Simulation summary

Within r²SCAN+rVV10, Ta₃O₇F in Pmmn is found to have an energy above the convex hull of competing phases of -18 meV/atom.